DFT results

At the r2SCAN level, tungsten trioxide (WO3) (P-3m1) shows a shear modulus of 56 GPa and a Young's modulus of 148 GPa. At the r2SCAN level, PtIn (P6/mmm) shows a shear modulus of 64 GPa and a Young's modulus of 165 GPa.